{"compound": "ordered LiBa₀.₅Sr₀.₅Sb(102) surface", "space_group": "Pmc2₁, no. 26", "method": "r²SCAN", "γ_surf [J/m2]": 0.6}